Simulation summary

According to HISS, PbNi₃ (Pm-3m) (on the lattice of Pt3Pb) has a density of states within about 0.2 eV of the Fermi level of 0.211 states/eV per atom, a spin polarisation near the Fermi level of 46.58 % and a largest spin moment on one atom of 0.782 μB. At the MVS level, Pt3Zn5 (Cmmm) shows a density of states within about 0.2 eV of the Fermi level of 0.239 states/eV per atom. At the LDA level, SnAuIrHf (I-4m2) shows a density of states within about 0.2 eV of the Fermi level of 0.390 states/eV per atom and a mean Fermi velocity of 3.043 10⁵ m/s. At the LDA level, Al₃WHf₂ (R-3m) shows a density of states within about 0.2 eV of the Fermi level of 0.673 states/eV per atom. At the r2SCAN level, Sb₃GaN₂As₂ (Cmm2) shows a density of states within about 0.2 eV of the Fermi level of 0.253 states/eV per atom. According to PBEsol, MgZnS₂ (P4/mmm) has a density of states within about 0.2 eV of the Fermi level of 0.169 states/eV per atom and a mean Fermi velocity of 2.604 10⁵ m/s. According to r2SCAN, RhTi₆Te₂ (P-62m) has a density of states within about 0.2 eV of the Fermi level of 0.783 states/eV per atom. According to r2SCAN, Al₂RuPt (Fm-3m) (on the lattice of PtNiAl2) has a density of states within about 0.2 eV of the Fermi level of 0.256 states/eV per atom and a mean Fermi velocity of 4.995 10⁵ m/s. According to LDA, AgNi₂Cr (P4/mmm) (at 2.5 GPa) has a density of states within about 0.2 eV of the Fermi level of 0.877 states/eV per atom and a mean Fermi velocity of 3.378 10⁵ m/s. At the HSE06 level, WYMgSrO₆ (Cm) shows a density of states within about 0.2 eV of the Fermi level of 0.251 states/eV per atom, a shear modulus (Hill average) of 70.79 GPa, a Young's modulus (Hill average) of 184.2 GPa, a Poisson's ratio (Hill average) of 0.301, a longitudinal speed of sound in a polycrystal of 6.315 km/s and a transverse speed of sound in a polycrystal of 3.369 km/s. According to rVV10, HfPtSe3Te (P3m1) (+0.75% biaxial strain in the (0001) plane) has a density of states within about 0.2 eV of the Fermi level of 0.177 states/eV per atom, an energy relative to the unstrained cell of 1.121 meV/atom and a mean in-plane stress, positive in tension of 0.942 GPa. According to HSE06, ZnAgZr (P-6m2) (remark: doubtful) has a density of states within about 0.2 eV of the Fermi level of 0.523 states/eV per atom. According to r2SCAN, Sc2ZrIn (P4/mmm) (+1% biaxial strain in the (001) plane) has a density of states within about 0.2 eV of the Fermi level of 0.865 states/eV per atom, a mean Fermi velocity of 3.315 10⁵ m/s, an energy relative to the unstrained cell of 0.905 meV/atom and a mean in-plane stress, positive in tension of 0.648 GPa. According to r2SCAN, RhBaGeSi₂ (I4mm) has a density of states within about 0.2 eV of the Fermi level of 0.391 states/eV per atom, a Drude plasma energy (mean over directions) of 3.958 eV, a Drude plasma energy (in the basal plane) of 3.957 eV, a Drude plasma energy (along c) of 3.961 eV, a resistivity times mean free path, ρλ (mean over directions) of 19.14 10⁻¹⁶ Ω m² and a resistivity times mean free path, ρλ (in the basal plane) of 18.48 10⁻¹⁶ Ω m². According to r2SCAN+SOC, ScHfN (P-6m2) has a density of states within about 0.2 eV of the Fermi level of 0.365 states/eV per atom. At the r2SCAN level, AlZr₄AsN₂ (P-6m2) (on the lattice of Ti4AlAsN2) shows a density of states within about 0.2 eV of the Fermi level of 0.283 states/eV per atom. At the r2SCAN+SOC level, Hf3Al2B4 (R32) (-0.8% uniaxial strain along [1-100]) shows a density of states within about 0.2 eV of the Fermi level of 0.114 states/eV per atom, an energy relative to the unstrained cell of 0.731 meV/atom and a uniaxial stress, positive in tension of -2.398 GPa. At the PBEsol+SOC level, RhPdFeGe (F-43m) shows a density of states within about 0.2 eV of the Fermi level of 1.025 states/eV per atom, a largest spin moment on one atom of 2.911 μB and a largest orbital moment on one atom, in size of 0.073 μB. According to r2SCAN+SOC, Y₄AsS₃ (I4/mmm) has a density of states within about 0.2 eV of the Fermi level of 0.393 states/eV per atom. According to r2SCAN, Zn₂C (P-3m1) has a density of states within about 0.2 eV of the Fermi level of 0.283 states/eV per atom, a mean Fermi velocity of 7.968 10⁵ m/s, a Drude plasma energy (mean over directions) of 6.505 eV, a Drude plasma energy (in the basal plane) of 6.563 eV, a Drude plasma energy (along c) of 6.389 eV and a resistivity times mean free path, ρλ (mean over directions) of 10.45 10⁻¹⁶ Ω m². At the LDA level, LiPt₂B (P-3m1) shows a density of states within about 0.2 eV of the Fermi level of 0.300 states/eV per atom and a mean Fermi velocity of 5.384 10⁵ m/s. According to r2SCAN, Al₃Pd₂Sc₃Si (P-62m) has a density of states within about 0.2 eV of the Fermi level of 0.373 states/eV per atom. According to r2SCAN+SOC, Zn₂MgSr (R-3m) (on the lattice of SrMgCu2) has a density of states within about 0.2 eV of the Fermi level of 0.528 states/eV per atom and a mean Fermi velocity of 5.706 10⁵ m/s. According to optB88-vdW, Pb₄SiGe₃ (P3m1) (on the lattice of Sn4SiGe3) has a density of states within about 0.2 eV of the Fermi level of 0.152 states/eV per atom.